Calculated properties

Crystal, Space group, Functional, Result
Ca2LiICl3F, No. 2, r2SCAN+rVV10, volume 28.8 Å³/atom
Pt2TlSe3, No. 164, r2SCAN+rVV10, shear modulus 24 GPa; Young's modulus 60 GPa